- Fe3Pt2Pd [P2/m], (001) surface, 6.5 Å film: mTASK near-Fermi-level density of states (DOS, window half-width ≈ 0.2 eV) 0.627 states/eV per atom, spin polarization ratio near the Fermi energy -59.66 %, highest spin moment of any atom 3.524 μ_B